Computed values

Sc3GaN4 in Pmmm, +2.4% biaxial strain in the (010) plane by r²SCAN => strain-induced change in total energy 15.13 meV/atom, mean in-plane stress σ_∥ (positive = tensile) 8.869 GPa